{"compound": "methylated amorphous SiO2 (a model of SiOCH), with 2.8 Si-CH3 and 1.4 OH per nm²", "system": "reaction O-H* + Ru(EtCp)(dmpd) → O-Ru(dmpd)* + EtCpH (Ru(EtCp)(dmpd) = (2,4-dimethylpentadienyl)(ethylcyclopentadienyl)ruthenium), 1.45 nm² cell, gas at 10 Pa", "method": "transition-state theory on r2SCAN+rVV10", "remark": "this method missed its lab check on sticking probabilities; one patch of a glass that a learned potential made; the slab may have a lower form; with estimated vibrations", "log10 of the forward prefactor in s⁻¹ at 250 °C, with the adsorbed state as the initial state": 13.0, "log10(k/s⁻¹) from the adsorbed state at 250 °C": -4.2}